Simulation summary

Compound  Symmetry  System  Theory  Result
MgCu2WN4  I-42m  -3% uniaxial strain along [100]  PBEsol+DMFT  maximum long-time d-shell magnetic moment in the paramagnetic phase 0.025 μB; largest instantaneous d-electron local moment 0.489 μB; quasiparticle mass enhancement 1.014
In4Fe3  C2/m, monoclinic  -  PBEsol+DMFT  maximum long-time d-shell magnetic moment in the paramagnetic phase 1.777 μB; largest instantaneous d-electron local moment 2.271 μB
CuCoRu2Nb4  Amm2, orthorhombic  -  PBEsol+DMFT  maximum long-time d-shell magnetic moment in the paramagnetic phase 0.264 μB; largest instantaneous d-electron local moment 1.753 μB; quasiparticle mass enhancement 1.209
Co4Ag3  R-3m  on the lattice of Co4Cu3  PBEsol+DMFT  maximum long-time d-shell magnetic moment in the paramagnetic phase 0.608 μB; largest instantaneous d-electron local moment 1.534 μB; quasiparticle mass enhancement 1.903
AlNi2Pd  P4/mmm, tetragonal  -  PBEsol+DMFT  maximum long-time d-shell magnetic moment in the paramagnetic phase 0.221 μB; largest instantaneous d-electron local moment 1.006 μB; quasiparticle mass enhancement 1.830
Mo3W4  R-3m, rhombohedral  -  PBEsol+DMFT  maximum long-time d-shell magnetic moment in the paramagnetic phase 0.056 μB; largest instantaneous d-electron local moment 1.728 μB; quasiparticle mass enhancement 1.041
MoP (molybdenum phosphide)  P-6m2, hexagonal  (11-20) in-plane biaxial strain of +2%  PBEsol+DMFT  maximum long-time d-shell magnetic moment in the paramagnetic phase 0.056 μB; largest instantaneous d-electron local moment 1.724 μB; quasiparticle mass enhancement 1.092
BiMn2Na3O6  C2/m, monoclinic  pressurized to 15 GPa  PBEsol+DMFT  maximum long-time d-shell magnetic moment in the paramagnetic phase 3.879 μB; largest instantaneous d-electron local moment 3.952 μB